{"compound": "ScNi2B2C", "space_group": "I4/mmm", "method": "SevenNet-0 (machine-learned potential)", "volume [Å³/atom]": 10.1}